First-principles data

1. first intermediate in the aqueous cleavage of the Si-N bond of Si(CH₂SiH₃)(OH)₂-NHSiH₃ (a cluster model of SiCN) by OH⁻ with N(CH₃)₄⁺, 3 further explicit waters, etchant at 1 mol/L, its parts already together, associative path; at this point: adduct: B3LYP-D4/C-PCM Si–N distance to the leaving group 1.748 Å
2. monoclinic ZrO₂ (P2₁/c), vacancy-Nb pair (V_Zr–Nb_Zr), ground-state structure at each charge state q: r2SCAN meta-GGA (remark: not checked against measurements) relaxation volume for q = -4, E_F at the VBM 9.3 Å^3, V_rel (q = -4, E_F = CBM) 8.9 Å^3